DFT results

Within LAK, Hf5CPN3 [Cm, monoclinic] is found to have a mean density of states in a window of roughly ±0.4 eV centred on EF of 0.283 states/eV per atom. A neutral Hg-on-Se antisite in CdHgSSe [R3m] (under -3% of biaxial strain in the (0001) plane (on the ordered crystal's own axes), 28-atom cell) was studied in DFT (PBEsol), where its calculated largest gap near EF equals 0.324 eV and its calculated gap between the highest occupied and lowest unoccupied levels equals 0.000 eV. A neutral Si antisite on the Ge site in GeSi2O6 [C2, monoclinic] (36-atom cell, from the pure elements) was studied in DFT (PBEsol), where its formation energy equals -3.6 eV. Within DFT (PBEsol), a neutral Al vacancy in AlIn3P4 [P-43m, cubic] (32-atom cell) (remark: doubtful: the moment doesn't fit the electron count, so bands are partly filled on this k-mesh) is found to have a net spin magnetisation per cell of 1.871 μ_B and a largest on-site spin moment of 0.139 μ_B. A 2D sheet of As2Se3 [C2/m, monoclinic] (1 layer) was studied in revPBE+D3(BJ), where its electron effective mass equals 0.12 m_0. The (11-20) surface of KScSTe [R3m] (8.1 Å film) was studied in DFT (PBE), where its IP equals 4.4 eV. Within rSCAN, the (10-10) surface plane of 2H-GaAs (3.5 Å film) is found to have a conduction band minimum below the vacuum level of 3.5 eV. Experimentally, GaAs (F-43m) has an electron affinity of 4.07 eV (p-type). The (11-20) surface plane of CdZnO2 [P3m1, trigonal] (3.4 Å film) was studied in PBEsol+D3(BJ), where its IP equals 5.9 eV. Within optB88-vdW, a 2D sheet of Nb2O5 [P2_1/m, monoclinic] (1 layer) is found to have an IP of 9.6 eV. Experimentally, Nb2O5 (phase not stated) has an ionisation energy of 7.79 eV. Within LDA (VWN), the (010) surface plane of h-TiAl2 (6.1 Å film) (remark: doubtful: it includes the strain energy of another functional's geometry) is found to have a surface formation energy of 1.8 J/m2. Within DFT (r2SCAN), InAlGa2As3Sb [Cm, monoclinic] is found to have an electron effective mass of 0.05 m_0. Within DFT (PBEsol), the (110) surface of TaCo2Al [P4/mmm] (9.8 Å film) is found to have a work function Φ of 4.6 eV. Within DFT (PBE), the (001) surface plane of TiAu2 [I4/mmm, tetragonal] (16.9 Å film) (remark: doubtful) is found to have a work function Φ of 4.9 eV. Within BLYP, the (110) surface plane of MnPtSb [F-43m, cubic] (8.8 Å film) is found to have a work function Φ of 4.0 eV. Within DFT (PBE), the (100) surface of TiSi [Cmmm] (5.4 Å film) is found to have a work function Φ of 3.9 eV. Ga substituting for Si in Si3Sb4 [I-43d] (16.7% Ga) was studied in LAK, where its calculated gap between the highest occupied and lowest unoccupied levels equals 0.000 eV.